Computed values

MgZnSe2 in R3m, (11-20) surface, 6.1 Å film | PBE0@PBE | conduction band minimum below the vacuum level 2.91 eV